Simulation summary

PtRb₂S₅ (P2₁/m)
functional: r²SCAN+rVV10
mass density: 4.43 g cm⁻³
cohesive energy (E_coh): 3.66 eV/atom

BrCl₃CsFTh (Pnma)
functional: r²SCAN+rVV10
theoretical band-gap energy: 4.53 eV

Fe₃MnTa₄ (P4/mmm)
functional: r²SCAN
self-consistent anisotropy field Ba at the r2SCAN level: 5.4 T
hardness parameter κ from self-consistent r2SCAN calculations: 2.95
upper bound on (BH)_max from self-consistent r2SCAN: 19 kJ/m³
r2SCAN saturation magnetization μ_0M_s: 0.31 T

NiSi₂Y₂Zn (Pmm2)
functional: r²SCAN
modulus of elasticity in shear: 61 GPa
E: 152 GPa

Co(OH)₂ (cobalt(II) hydroxide) (C2/m)
functional: r²SCAN
magnetic moment: 0.00 μB/atom

Cr₂Li₃O₆Ti (C2/m)
functional: r²SCAN+U
theoretical minimum direct band gap: 1.38 eV

LuO₂Rb (R3̄m)
functional: r²SCAN
magnetic moment: 0.00 μB/atom

arsenopyrite-type AsFeTe
functional: r²SCAN
modulus of elasticity in shear: 99 GPa
E: 232 GPa

La2FeAlO6 (P21/c)
functional: r²SCAN+U
max. atomic moment: 4.00 μB
magnetization: 0.00 T
energy change from FM to the most stable non-FM ordering: -12 meV per magnetic atom

Li2Ca2MgO4 (R-3m)
functional: HSE06
theoretical band-gap energy: 5.78 eV

Ca₂ClFeO₃ (P4/nmm)
functional: PBEsol+DMFT at 600 K
magnetic-ion contribution to the states at the poorer edge of that gap: 57 %

NbRhP (Pnma)
functional: PBE
cell volume per atom: 14.4 Å³/atom